First-principles data

Task: estimate the transition-state theory on rev-vdW-DF2//r2SCAN+rVV10 result for GeH4 adsorbed on a-SiO₂ with a surface OH coverage of 4.1 per nm² (1.45 nm² supercell) (remark: not checked against measurements; one patch of a glass that a learned potential made; the reference surface relaxed to a lower form; the slab has a lower form).
Answer: activation energy for molecular desorption from the Arrhenius equation at 250 °C 0.18 eV, log10(k_des/s⁻¹) for molecular desorption at 150 °C 12.1, log10(k_des/s⁻¹) for molecular desorption at 250 °C 12.5, log10(k_des/s⁻¹) for molecular desorption at 350 °C 12.8 and log10(k_des/s⁻¹) for molecular desorption at 450 °C 12.9